Computed values

When the surface reaction SiBrN(CH3)2_ads → SiN(CH3)2_ads + Br_ads on tetragonal MoSi2(110) terminated by both Mo and Si atoms is calculated with harmonic transition-state theory on RPBE//rev-vdW-DF2 (remark: the saddle has no imaginary mode on a rigid slab), the log10 kf(200 °C) in s⁻¹ is 11.1, the log10 kf(300 °C) in s⁻¹ is 11.6, the log10 kf(400 °C) in s⁻¹ is 12.0 and the common logarithm of the rate constant of the back reaction in s⁻¹ per site, at 300 °C and unit coverages is 11.2.

When a free-standing (110) nanofilm (thickness 0.42 nm) of PtAl2 (platinum dialuminide) in Fm-3m (2 atomic layers, 300 K, current along [001]) is calculated with PBEsol + non-self-consistent spin-orbit coupling on rescaled r²SCAN geometries (remark: not checked against measurements), the ballistic conductance per unit width for a Fermi level shift of -0.2 eV is 3.60 G₀/nm, the ballistic conductance per unit width for a Fermi level shift of -0.1 eV is 3.27 G₀/nm, the ballistic conductance per unit width for a Fermi level shift of +0.1 eV is 5.00 G₀/nm and the ballistic conductance per unit width for a Fermi level shift of +0.2 eV is 4.61 G₀/nm.

We ran r²SCAN on an In atom (bonded to 5 O; 3.98 Å from the defect) at an O vacancy holding one H (charge +1; as H on metal; the missing O was bonded to 2 In and 2 Zn; nearest metals Zn at 1.9 Å, In at 2.0 Å, Zn at 2.3 Å, In at 2.4 Å and Zn at 3.3 Å) in amorphous InZnO_x (In/Zn = 1/2) (remark: such values missed their lab check, which had only other elements; a learned potential made the glass) and found that its QCC C_Q for In-115 is 249 MHz and its asymmetry parameter of the nuclear quadrupole interaction is 0.38.

When the band of the skeletal bend at C bonded to O and W (mixed with the skeletal bend at W bonded to four C and four Ru; the lower in wavenumber of 2 such; 2 modes per cell) at the reacting site after the step W(CO)5* → W(CO)4* + CO* (earlier: W(CO)6 dissociates at its bond to CO) on bare Ru(0001) (1.0 nm² cell) is calculated with r²SCAN+rVV10 (remark: such values missed their lab check in r2SCAN+rVV10; the product may have lower forms), the intensity-weighted ⟨ν̃_harm⟩ is 380 cm⁻¹.